{"compound": "4H-SiC", "space_group": "P63mc", "system": "Cl-vacancy pair (Cl_{C}–V_{Si}), 4H polytype, charge 0, spin 1/2, on the hexagonal site of C and the quasi-cubic site of Si, about C1 symmetry, nucleus: Cl with 3 Si at 2.26 to 2.28 Å, part of the defect, 3.02 Å from the atom with the most spin", "method": "r2SCAN on HSE06 geometries", "³⁵Cl quadrupole coupling constant [MHz]": 16.2, "Voronoi spin population of the atom [electrons]": 0.011}
{"compound": "wurtzite AlN", "space_group": "P63mc", "system": "Cl on N's site, charge +1, spin 1/2, about Cs symmetry, nucleus: Cl with 4 Al at 2.28 to 2.46 Å, part of the defect, 2.46 Å from the atom with the most spin", "method": "PBEsol on HSE06 geometries", "³⁵Cl quadrupole coupling constant [MHz]": 4.76, "Voronoi spin population of the atom [electrons]": 0.002}